Simulation summary

Within r2SCAN meta-GGA, Cu incorporated on the Au sublattice in Heusler InAu$_2$Zr (1/16 substitution) is found to have a lattice constant a of 6.751 Å, a mean distance from the doped site to its 8 nearest neighbours of 2.883 Å and a change in volume per atom of -0.821 %.
Sn$_3$ZrS$_7$Se in No. 6 was studied in r2SCAN+D3(BJ), where its lattice constant a equals 8.706 Å, its lattice constant b equals 3.676 Å and its lattice constant c equals 8.811 Å.